HSE06 predicts that orthorhombic titanium orthosilicate [Cmmm] has a calculated band gap of 2.67 eV.

LAK predicts that MgCd4S4Te [I-4m2] has a calculated band gap of 1.24 eV.

HSE06@PBE predicts that layered hexagonal aluminium nitride (112̄0) (slab thickness = 9.9 Å) has a calculated band gap of 3.22 eV. In the lab, bulk AlN (hexagonal, P63mc) shows a band gap of 5.9 eV (293 K).

PBEsol predicts that monoclinic GeSiN₂O [P2₁] has a calculated band gap of 3.77 eV.

PBE predicts that rhombohedral scandium indium oxide (ScIn₃O₆) [R3] has a calculated band gap of 2.25 eV.

SCAN gives tetragonal Pb₂Sn₂Te₃Se [I4/mmm] a calculated band gap of 0.00 eV.

GW (G0W0 from PBEsol) gives fluorite-type magnesium difluoride a calculated band gap of 10.18 eV. In experiments on MgF2 (P42/mnm), the optical gap is 11.8 eV (single crystal, approximate one-photon absorption edge).

PBEsol gives Te5Se3 [I4/mmm] a calculated band gap of 0.00 eV.